DFT results

At the DFT (PBEsol) level, Mo6IrCu (Pm-3, cubic) shows a ν (Hill average) of 0.350, a longitudinal acoustic velocity (polycrystalline average) of 5.872 km/s, a polycrystalline transverse sound velocity of 2.821 km/s and a Debye temperature (elastic) of 385.3 K.
According to DFT (PBEsol), AgBC4P4 (P-43m, cubic) has a ν (Hill average) of 0.486, a longitudinal acoustic velocity (polycrystalline average) of 4.394 km/s, a polycrystalline transverse sound velocity of 0.720 km/s and a Debye temperature (elastic) of 82.00 K.
At the DFT (PBEsol) level, Rb2CaMgF6 (Fm-3m, cubic) shows a ν (Hill average) of 0.260, a longitudinal acoustic velocity (polycrystalline average) of 5.339 km/s, a polycrystalline transverse sound velocity of 3.040 km/s and a Debye temperature (elastic) of 406.1 K.
At the r2SCAN meta-GGA level, zincblende MgSe (pressurized to 1 GPa) shows a ν (Hill average) of 0.353, a longitudinal acoustic velocity (polycrystalline average) of 4.835 km/s, a polycrystalline transverse sound velocity of 2.307 km/s and a Debye temperature (elastic) of 261.8 K.
According to PET-OMAD-S (machine-learned potential), cubic perovskite KTaO3 (relaxed from P4mm) has a ν (Hill average) of 0.242, a longitudinal acoustic velocity (polycrystalline average) of 7.081 km/s, a polycrystalline transverse sound velocity of 4.129 km/s and a Debye temperature (elastic) of 585.0 K. In the lab, KTaO3 (Pm-3m) shows a Poisson's ratio of 0.27 and a Debye temperature of 311 K (single crystal).
At the HSEsol level, Ti6ZnAl (Pm-3, cubic) shows a ν (Hill average) of 0.250, a longitudinal acoustic velocity (polycrystalline average) of 6.723 km/s, a polycrystalline transverse sound velocity of 3.881 km/s and a Debye temperature (elastic) of 510.8 K.
At the r2SCAN meta-GGA level, Ca6Mg2N (Fm-3m) shows a ν (Hill average) of 0.280, a longitudinal acoustic velocity (polycrystalline average) of 5.138 km/s, a polycrystalline transverse sound velocity of 2.841 km/s and a Debye temperature (elastic) of 301.0 K.
At the MACE-MPA-0 (machine-learned potential) level, Pb2AlNbO6 (Fm-3m) shows a ν (Hill average) of 0.293, a longitudinal acoustic velocity (polycrystalline average) of 5.611 km/s, a polycrystalline transverse sound velocity of 3.034 km/s and a Debye temperature (elastic) of 433.6 K.
According to rVV10, ordered Zr0.5Ti0.5VS4 (C2/m, monoclinic) has a ν (Hill average) of 0.239.
According to DFT (PBEsol), Ta2AuZn (Cmm2) has a ν (Hill average) of 0.378, a longitudinal acoustic velocity (polycrystalline average) of 3.907 km/s, a polycrystalline transverse sound velocity of 1.732 km/s and a Debye temperature (elastic) of 228.8 K.
At the DFT (PBEsol) level, MgCuTe2 (Amm2, orthorhombic) shows a ν (Hill average) of 0.327, a longitudinal acoustic velocity (polycrystalline average) of 3.172 km/s, a polycrystalline transverse sound velocity of 1.607 km/s and a Debye temperature (elastic) of 187.1 K.
At the DFT (PBEsol) level, ZrZnCu4 (F-43m, cubic) shows a ν (Hill average) of 0.310, a longitudinal acoustic velocity (polycrystalline average) of 5.309 km/s, a polycrystalline transverse sound velocity of 2.788 km/s and a Debye temperature (elastic) of 391.4 K.